DFT results

TlCaF3 (R-3) | HSE06 (remark: without LO-TO splitting) | top optical phonon: 356 cm-1